Task: estimate the optPBE-vdW result for InSbS4 in P2/m (-1.5% uniaxial strain along [010], other dimensions held).
Answer: elastic strain energy 2.044 meV/atom and uniaxial tensile stress (negative in compression) -1.713 GPa

Task: estimate the hybrid DFT (HSE06) result for the Pt-Ni-Pd compound Pt8NiPd in P4/m, tetragonal (-1.6% (001) biaxial strain) (remark: doubtful).
Answer: elastic strain energy 7.001 meV/atom and mean in-plane stress σ∥ (positive = tensile) -4.445 GPa